Calculated properties

Calculations on the (110) facet of tetragonal Pd8Cu in I4/mmm (17.3 Å thick film) with OFR2 (remark: doubtful: it includes the strain energy of another functional's geometry) yield a surface energy of 1.8 J/m². Calculations on a Nb_W center in cubic W3Ru in Pm-3n (1/24 substitution) with PBEsol yield a substitution energy of -0.4 eV. Calculations on a Hf_Sr center (8-fold site) in beta-Sr2SiO4 in P2_1/c (1/8 substitution) with r²SCAN+D3(BJ) yield a net spin moment of the cell of 2 μB. With HSE06, we obtain for orthorhombic La2Pt4NiGa3 in C222 a density of states within about 0.4 eV of the Fermi level of 0.414 states/eV per atom. With PBEsol, we obtain for monoclinic Ge4S2SeTe in P2_1/m a volume of 22 Å³ per atom. Calculations on the (100) facet of orthorhombic La2TaN3O in Immm (5.9 Å thick film) with HSE06 yield a calculated smallest direct gap of 1.393 eV. Calculations on a (001) film of Cu3Sn (about 10 Å thick, with Ti for the outermost Sn) with PBEsol yield a work function of 3.8 eV. With r²SCAN, we obtain for a neutral Sn-on-Sc antisite in Sc3Cu4Sn2 in P31m (27-atom cell, from the pure elements) a formation energy of 2.3 eV. With optB86b-vdW, we obtain for an Al_Ge center (5-fold site) in tetragonal LaNiGe3 in I4mm (1/15 substitution) a density of states within about 0.4 eV of the Fermi level of 0.312 states/eV per atom. With HISS, we obtain for the (11-20) facet of hexagonal YNbN2 in P6_3/mmc (4.7 Å thick film) a calculated band gap of 0.0 eV. With PBEsol, we obtain for the (100) surface of Fe2ZnAl in I-4m2 (7.2 Å film) a work function of 4.6 eV. Calculations on a neutral Ni_Se center in triclinic NbNi2Te2Se in P-1 (36-atom supercell) with rVV10 yield a density of states within about 0.4 eV of the Fermi level of 0.735 states/eV per atom. Calculations on triclinic HgTeCl in P-1 with PBEsol+D3(BJ) (remark: doubtful: it includes the strain energy of another functional's geometry) yield a formation energy of -0.4 eV per atom. With r²SCAN+SOC, we obtain for the (100) facet of tetragonal Zr8Au in I4/mmm (19.1 Å thick film) a work function of 3.4 eV. Calculations on TaW2Mo5 in I4/mmm with r²SCAN yield a lattice constant a of 6.341 Å, a lattice constant c of 6.337 Å, a density of 13.40 g/cm³, a mean distance to the nearest neighbour of 2.745 Å and a mean distance from Ta to its 8 nearest neighbours of 2.745 Å. Calculations on the (11-20) facet of hexagonal Zr4GaSnC2 in P-6m2 (5.0 Å thick film) with r²SCAN yield a work function of 3.3 eV. Calculations on orthorhombic NiMoO4 in Cmcm with optB88-vdW yield a magnetic moment of 0.3 μB per atom. Calculations on the (001) facet of monoclinic Pd2Ag5 in C2/c (7.3 Å thick film) with r²SCAN (remark: doubtful) yield a density of states within about 0.2 eV of the Fermi level of 0.271 states/eV per atom. Calculations on the (010) surface of SrZrSe3 in Pnma (5.9 Å film) with N12 yield an electron affinity of 4.1 eV. Calculations on orthorhombic Ti3AlB4 in Pmmm with r²SCAN yield a density of states within about 0.4 eV of the Fermi level of 0.418 states/eV per atom. With r²SCAN, we obtain for a Zn_Ag center in tetragonal MgAg2SnS4 in P-42m (1/8 substitution) a lattice constant a of 5.696 Å, a lattice constant c of 5.858 Å, a mean distance from the doped site to its 4 nearest neighbours of 2.358 Å and a change in volume per atom of -0.454 %. Calculations on the (10-10) facet of rhombohedral Ni3Se2 (5.1 Å thick film) with r²SCAN yield a surface energy of 0.9 J/m². Calculations on monoclinic Pd4Ag5 in C2/m with r²SCAN yield a density of states within about 0.4 eV of the Fermi level of 0.386 states/eV per atom. Calculations on the (100) facet of orthorhombic Ta5Au in Cmmm (6.9 Å thick film) with r²SCAN+SOC (remark: doubtful: it includes the strain energy of another functional's geometry) yield a surface energy of 2.8 J/m². With PBEsol, we obtain for a neutral C_i center in rhombohedral Ba2Pd6SiP in R-3m (30-atom supercell, elemental reference states) a formation energy of 2.1 eV. Calculations on a neutral V_Se center (next to 1 Pt and 2 Te) in a sheet of PtTeSe4 (36-atom supercell) with HSEsol yield an electron affinity of 4.6 eV. With HSE06, we obtain for HfTaSi in Ima2 a volume of 17 Å³ per atom. Calculations on the (001) facet of orthorhombic V2Ru in Cmcm (6.3 Å thick film) with PBEsol yield a work function of 4.8 eV. Calculations on orthorhombic LaScCo2GeSi in Imm2 with MACE-MPA-0 (machine-learned potential) (remark: doubtful: it relaxed to a cell whose proportions differ from the given one's by over 8%) yield a bulk modulus of 74 GPa. Calculations on a sheet of ZrTiSnS6 with PBEsol yield a lattice constant a of 6.174 Å and a height between the outermost atoms of 2.892 Å. Experiment gives InP (F-43m) a surface energy of 0.86 J/m² ((110) face, fracture surface energy). Calculations on the (100) surface of InP in P42/mnm (17.9 Å film) with r²SCAN yield a surface energy of 0.5 J/m². With HSE06, we obtain for trigonal Sr2CdO3 in P-3m1 a calculated smallest direct gap of 3.874 eV.